{"compound": "LaIrPO", "space_group": "P4/nmm", "method": "r2SCAN", "electrons per atom (filled shells, P 3p)": 3.4, "band centre from the Fermi level (filled shells, P 3p) [eV]": -5.28, "electrons per atom (filled shells, O 2p)": 4.6, "band centre from the Fermi level (filled shells, O 2p) [eV]": -4.33}
{"compound": "Ba3SiN3", "space_group": "Cmce", "method": "HSE06", "calculated band gap [eV]": 0.00}
{"compound": "C15H17NO", "space_group": "P21", "method": "r²SCAN+rVV10", "electron density of states mass [m_e]": 4.1, "effective density of conduction states at 300 K [per cm³]": 2.1e+20, "distance to the next conduction band [eV]": 0.12, "hole mass [m_e]": 5.7, "hole density of states mass [m_e]": 4.5, "effective density of valence states at 300 K [per cm³]": 2.4e+20}
{"compound": "Lu5Pd2In4", "space_group": "Pbam", "method": "r2SCAN", "formation energy [eV per atom]": -0.75}
{"compound": "SrCaInN", "space_group": "Cmcm", "method": "r2SCAN", "shear modulus [GPa]": 28.7, "Young's modulus [GPa]": 70.3, "Poisson ratio": 0.23, "density [g/cm³]": 4.37, "hydrostatic bulk modulus [GPa]": 41.1, "universal anisotropy index": 0.58}
{"compound": "Lu5Os2O12", "space_group": "C2/m", "method": "HSE06", "calculated least direct gap [eV]": 1.47}
{"compound": "In2As", "space_group": "P-3m1", "method": "r²SCAN+rVV10", "interband ε2 (3 eV)": 19, "interband ε2 (5 eV)": 4.5}
{"compound": "Y4Ag3Au", "space_group": "P4/mmm", "method": "r2SCAN", "states at Fermi level with spin-orbit coupling [per eV per atom]": 0.54}